First-principles data

1. HZO (space group #7), Hf-site Mg complexed with O-site N, ordered phase of the alloy, minimum-energy defect configuration at each q: HSE06 hybrid DFT (remark: not checked against measurements) lowest eigenvalue of the elastic dipole tensor in charge state +3, with the Fermi level at the VBM (positive for lattice expansion) 4.2 eV, middle of the three eigenvalues of the elastic dipole P, charge state q = +3, Fermi level pinned at the VBM, P > 0 for expansion 7.8 eV, largest principal value of the elastic dipole tensor in charge state +3 with the Fermi level at the VBM (positive for lattice expansion) 17.8 eV
2. amorphous Al2O3 slab with an areal density of 7.2 OH per nm², etch step HBr(g) → Br (held as an anion, near the surface but with no covalent bond to it) + H (on 1 OH) (HBr splitting its H-Br bond, starting over Al and O), cell area 1.11 nm²: RPBE//r²SCAN+rVV10 (remark: not checked against measurements; one patch of a glass that a learned potential made; the surface is metastable, as it has a lower form) ΔE_ads before reaction (negative if bound) -0.02 eV, reaction energy with the separated reactants as the zero of energy 0.11 eV, E_product − E_reactants for the same dissociation (reactants separated, product the lowest in energy found and possibly bonded otherwise than written) -0.66 eV
3. reaction Hf(N(CH3)2)2(NH)* → Hf(HN(CH3)2)(N(CH3)2)N* on Hf/N-terminated HfN(100): rev-vdW-DF2 (remark: the program warned about an electronic state) TS N···H distance (bond cleavage) 1.36 Å, N-H bond length in the transition state (forming bond) 1.34 Å, absolute value of the transition-state imaginary frequency, frozen slab 1490 cm^-1, net atomic Bader charges summed over the adsorbate in the transition state -0.57 e, ΔE_ZPE‡ for the forward reaction -0.08 eV
4. gas-phase dissociative electron attachment e⁻ + AlMePh → AlPh⁻ + CH3: r²SCAN-D4//ωB97X-D3(BJ) (remark: not checked against measurements) thermochemical threshold at 0 K 1.46 eV
5. amorphous GaZnO_x (Ga/Zn = 1/1), O atom (bonded to 2 Ga and 2 Zn; 3.54 Å from the defect) at interstitial H (charge +1; as a hydroxyl; nearest metals Ga at 2.4 Å, Ga at 2.5 Å, Ga at 2.5 Å, Zn at 2.6 Å and Zn at 2.7 Å): r2SCAN meta-GGA (remark: not checked against measurements; a learned potential made the glass; without the cell's charged background, about 0.2 eV higher per unit of positive charge; with the core hole its sign may differ) initial-state O 1s binding energy relative to the average for oxygen in the defect-free film 0.36 eV, initial-state oxygen 1s core-electron binding energy minus that of the same atom without the defect 0.21 eV
6. clean (110) surface of molybdenum, reaction [C6H17N2Si]* + HfCl4 → Cl* + [C6H17N2Si]HfCl3* at a full inhibitor layer of bis(dimethylamino)dimethylsilane (bound by SiMe2(NMe2)2 → SiC6H17N2* + ½ H2; 2.0 per nm²), supercell area of 1.54 nm²: rev-vdW-DF2//r²SCAN+rVV10 (remark: not checked against measurements; an unconfirmed saddle) transition-state energy relative to the separated reactants 0.38 eV, activation energy E_a referenced to the adsorbed state 0.83 eV
7. amorphous SiO2 with 4.1 OH per nm², inhibitor layer of trichloro(propyl)silane (bound by Si(nPr)Cl3 + H* → SiC3H7Cl2* + HCl), 1.45 nm² cell: optB88-vdW//r²SCAN+rVV10 (remark: r2SCAN+rVV10 missed its lab check on layers' densities and losses; one patch of a glass that a learned potential made; the slab has a lower form; this layer may not form) saturation uptake per unit area, until sites run out or further molecules gain over 0.5 eV less than the first 2.8 molecules per nm²
8. MoCl2Br⁺ formation from gas-phase MoCl3Br (e⁻ + MoCl3Br → MoCl2Br⁺ + Cl + 2e⁻): PBE0-D3(BJ)//ωB97X-D3(BJ) (remark: not checked against measurements) thermochemical threshold at 0 K 12.30 eV